Calculated properties

- Ru (P6_3/mmc, no. 194), pair of substitutional Al and S atoms on the Ru sublattice, 96-site supercell, pair separation 3.63 Å, lattice-site separation 3.79 Å, 2 common host neighbors: DFT (r2SCAN) change in the relaxation volume on pairing 0.2 Å³, largest displacement of a host atom 0.06 Å, Bader charge of Al 1.99 e, shortest Al-Ru distance 2.65 Å, displacement of Al off the lattice site 0.02 Å, Bader charge of S -0.53 e
- NiSi (Pnma), Ga-O pair (Ga on Si's site and O off-centre on a vacant Ni site), MnP type structure, 96-site supercell, 4.47 Å apart, on lattice sites 3.75 Å apart, sharing no host neighbours, O beside 3 Si: DFT (r2SCAN) change in the relaxation volume on pairing -0.2 Å³, largest displacement of a host atom 0.32 Å, Bader charge of Ga 0.46 e, shortest Ga-Ni distance 2.38 Å, displacement of Ga off the lattice site 0.08 Å, Bader charge of O -1.73 e
- Mo (Im-3m, no. 229), pair of substitutional Al and Cl atoms on the Mo sublattice, 108-site supercell, 5.13 Å apart on lattice sites 5.23 Å apart, no shared host neighbours: DFT (r2SCAN) change in the relaxation volume on pairing 0.0 Å³, largest displacement of a host atom 0.08 Å, Bader charge of Al 1.05 e, shortest Al-Mo distance 2.76 Å, displacement of Al off the lattice site 0.01 Å, Bader charge of Cl -0.79 e
- Cu (Fm-3m, no. 225), pair of substitutional Ni and Cl atoms on the Cu sublattice, 108-site supercell, pair separation 4.41 Å, lattice-site separation 4.37 Å, 2 common host neighbors: DFT (r2SCAN) change in the relaxation volume on pairing 0.0 Å³, largest displacement of a host atom 0.10 Å, Bader charge of Ni -0.06 e, shortest Ni-Cu distance 2.48 Å, displacement of Ni off the lattice site 0.01 Å, Bader charge of Cl -0.61 e
- Nb (Im-3m, no. 229), Ti_Nb-O_i pair, separated by 3.69 Å, 2 host atoms adjacent to both, 6 Nb around O, 108-site supercell: DFT (r2SCAN) change in the relaxation volume on pairing 0.0 Å³, largest displacement of a host atom 0.40 Å, Bader charge of Ti 0.97 e, shortest Ti-Nb distance 2.85 Å, displacement of Ti off the lattice site 0.04 Å, Bader charge of O -1.38 e
- AlRu (Pm-3m, no. 221), complex formed by two interstitial carbon atoms, CsCl structure type, 108-site supercell model, r = 3.06 Å, 2 common host neighbors, both C atoms next to 2 Al and 4 Ru: DFT (r2SCAN) change in the relaxation volume on pairing 0.3 Å³, largest displacement of a host atom 0.44 Å, Bader charge of C -1.52 e, shortest C-Al distance 1.93 Å
- Rh (Fm-3m, no. 225), Al_Rh-N_i pair, separated by 3.38 Å, 3 host atoms adjacent to both, 6 Rh around N, 108-site supercell: DFT (r2SCAN) change in the relaxation volume on pairing -0.1 Å³, largest displacement of a host atom 0.11 Å, Bader charge of Al 2.06 e, shortest Al-Rh distance 2.64 Å, displacement of Al off the lattice site 0.06 Å, Bader charge of N -0.88 e